Calculated properties

compound & system & theory & remark & O 1s core-electron binding energy (CEBE) from the adsorbate-free substrate's vacuum level on a scale anchored to one measured line [eV] & O 1s relative binding energy (substrate line set to zero) [eV] \\
\hline
amorphous SiO2 with 4.1 OH per nm² & surface O atom (bonded to Si, and to Si of the adsorbate; 0.3 Å below the adsorbate-free surface's top heavy atom; one of 2 alike) beside the adsorbed product of the step O-H* + O-Si(nPr)(OMe)2* → (O)2Si(nPr)(OMe)* + MeOH (earlier: Si(nPr)(OMe)3 binds at O-H and loses OMe as MeOH), coverage 0.69 per nm² & PBEsol ΔSCF on r²SCAN+rVV10 geometries & its lab check passed, but had no case like this; one small patch, and a learned potential made the glass; the surface is metastable, as it has a lower form; the product may have lower forms & 538.17 & 0.01 \\